Q: What does transition-state theory on rev-vdW-DF2//r2SCAN+rVV10 give for the reaction MoF6 → MoF5* + F* at a full inhibitor layer of acetic acid (bound by AcOH → C2H3O2* + ½ H2; 5.6 per nm²) on pristine TiN(100) (10 Pa gas pressure, 1.78 nm² cell) (remark: not checked against measurements; each molecule is taken to wait as the bound ion; from a constrained structure, not a true saddle; other bonds change too; the inhibitors move aside, over an unknown barrier; the top may be a constrained point on the way into the layer; with estimated vibrations)?
A: The log10 of the back-reaction rate constant in s⁻¹ at 400 °C is 1.6.

Q: What does transition-state theory on HSE06-D3(BJ)//r2SCAN+rVV10 give for the reaction [C5H7O2]* + HfCl4 → Cl* + [C5H7O2]HfCl3* at a full inhibitor layer of acetylacetone (enol) (bound by Hacac + OH* → C5H7O2* + H2O; 2.8 per nm²) on Cu2O(100) with 5.6 bridging OH per nm² (a model of copper's native oxide) (1.43 nm² cell, gas at 10 Pa) (remark: not checked against measurements; a product has no bond to the surface, and might desorb; from a constrained structure, not a true saddle; other bonds change too; with estimated vibrations)?
A: The log10 of the back-reaction rate constant in s⁻¹ at 250 °C is 0.9.

Q: What does transition-state theory on rev-vdW-DF2//r2SCAN+rVV10 give for the reaction acetone → C3H5O* + H* (by C-H scission) on pristine W(110) (10 Pa gas pressure, 1.13 nm² cell) (remark: this method missed its lab check on sticking probabilities)?
A: The log10 of the back-reaction rate constant in s⁻¹ at 250 °C is 3.9 and the log10 of the fraction of impinging molecules that react at 250 °C is 0.0.

Task: estimate the transition-state theory on r2SCAN+rVV10 result for the reaction HfCp(NMe2)3 → Hf(C5H5)(NMe2)2* + NMe2* (opening one of the surface's Si-O bonds; HfCp(NMe2)3 = (cyclopentadienyl)tris(dimethylamido)hafnium) on dried amorphous SiO2 with 1.4 × 10¹⁴ free OH/cm² and strained, exposed surface Si (10 Pa gas pressure, 1.45 nm² cell) (remark: this method missed its lab check on sticking probabilities; a lower path may exist; an unconfirmed saddle; one patch of a glass that a learned potential made; the slab has a lower form; with estimated vibrations).
Answer: log10 of the back-reaction rate constant in s⁻¹ at 250 °C -2.2 and log10 of the fraction of impinging molecules that react at 250 °C 0.0

Q: What does transition-state theory on ωB97M-V//r2SCAN+rVV10 give for the reaction Hf(NEtMe)4 → HfC12H32N4(H)* (in which the surface's O-H bond parts, with what it took from the surface in brackets; Hf(NEtMe)4 = tetrakis(ethylmethylamido)hafnium) at a full inhibitor layer of (dimethylamino)trimethylsilane (bound by SiMe3(NMe2) + H* → SiC3H9* + C2H7N; 2.5 per nm²) on amorphous HfO2 surface with an OH density of 6.7 nm⁻² (10 Pa gas pressure, 1.19 nm² cell) (remark: not checked against measurements; a product has no bond to the surface, and might desorb; an unconfirmed saddle; one patch of a glass that a learned potential made; with estimated vibrations)?
A: The log10 of the back-reaction rate constant in s⁻¹ at 250 °C is 12.7.

Task: estimate the transition-state theory on ωB97M-V//r2SCAN+rVV10 result for the reaction O-H* + Hf(NMe2)4 → O-Hf(NMe2)3* + HNMe2 (Hf(NMe2)4 = tetrakis(dimethylamido)hafnium) at a full inhibitor layer of trimethoxy(propyl)silane (bound by Si(nPr)(OMe)3 + H* → SiC5H13O2* + CH4O; 1.6 per nm²), less one molecule per cell, on amorphous Ta2O5 surface with an OH density of 4.7 nm⁻² (10 Pa gas pressure, 1.27 nm² cell) (remark: not checked against measurements; a higher saddle may lie on the way; an unconfirmed saddle; one patch of a glass that a learned potential made; the slab has a lower form; with estimated vibrations).
Answer: log10 of the back-reaction rate constant in s⁻¹ at 250 °C -2.3 and log10 of the fraction of impinging molecules that react at 250 °C -0.7

Q: What does transition-state theory on optB88-vdW//r2SCAN+rVV10 give for the reaction Hf(NMe2)4 → C8H23HfN4* + H* (by C-H scission; Hf(NMe2)4 = tetrakis(dimethylamido)hafnium) at a full inhibitor layer of ethanethiol (bound by EtSH → C2H5S* + ½ H2; 6.3 per nm²), less one molecule per cell, on bare Ru(0001) (1.57 nm² cell, gas at 10 Pa) (remark: not checked against measurements; a product has no bond to the surface, and might desorb; with estimated vibrations)?
A: The log10 of the back-reaction rate constant in s⁻¹ at 250 °C is 6.1.

Task: estimate the transition-state theory on rev-vdW-DF2//r2SCAN+rVV10 result for the reaction C2H5O* + H2O → EtOH + OH* at a full inhibitor layer of ethanol (bound by EtOH → C2H5O* + ½ H2; 5.9 per nm²) on pristine Mo(110) (10 Pa gas pressure, 1.54 nm² cell) (remark: r2SCAN+rVV10 missed its lab check on layers' densities and losses; a barrierless path may exist; the reference surface relaxed to a lower form).
Answer: log10 of the back-reaction rate constant in s⁻¹ at 250 °C 12.8 and log10 of the fraction of impinging molecules that react at 250 °C -1.3

Task: estimate the transition-state theory on optB88-vdW//r2SCAN+rVV10 result for the reaction MoO2Cl2 → MoO2Cl* + Cl* on bare Pt(111) (1.07 nm² cell, gas at 10 Pa) (remark: r2SCAN+rVV10 missed its lab check on sticking probabilities; a higher saddle may lie on the way; a lower path may exist; its electronic state is in doubt).
Answer: log10 of the back-reaction rate constant in s⁻¹ at 250 °C 10.8

Q: What does transition-state theory on rev-vdW-DF2//r2SCAN+rVV10 give for the reaction RuO4 → RuO3* + O* at a full inhibitor layer of methanethiol (bound by MeSH → CH3S* + ½ H2; 6.1 per nm²) on pristine Cu(111) (10 Pa gas pressure, 1.48 nm² cell) (remark: not checked against measurements; with estimated vibrations)?
A: The log10 of the back-reaction rate constant in s⁻¹ at 250 °C is 5.8 and the log10 of the fraction of impinging molecules that react at 250 °C is -5.4.

Task: estimate the transition-state theory on HSE06-D3(BJ)//r2SCAN+rVV10 result for the reaction O-H* + Ru(EtCp)2 → O-Ru(EtCp)* + EtCpH (Ru(EtCp)2 = bis(ethylcyclopentadienyl)ruthenium) at a full inhibitor layer of butanethiol (bound by BuSH + OH* → C4H9S* + H2O; 3.0 per nm²), less one molecule per cell, on hydroxylated (-111) surface of monoclinic ZrO2, with 4.5 bridging OH groups per nm² (10 Pa gas pressure, 1.33 nm² cell) (remark: not checked against measurements; from a constrained structure, not a true saddle; other bonds change too; with estimated vibrations).
Answer: log10 of the back-reaction rate constant in s⁻¹ at 250 °C 11.7

Task: estimate the transition-state theory on ωB97M-V//r2SCAN+rVV10 result for the reaction OH* + triazole → C2H2N3* + H2O (triazole = 1,2,4-triazole) on amorphous Al2O3 with 7.2 OH per nm² (1.11 nm² cell, gas at 10 Pa) (remark: r2SCAN+rVV10 missed its lab check on sticking probabilities; a lower path may exist; one patch of a glass that a learned potential made; other bonds change too; the slab has a lower form).
Answer: log10 of the back-reaction rate constant in s⁻¹ at 250 °C 11.3 and log10 of the fraction of impinging molecules that react at 250 °C -1.9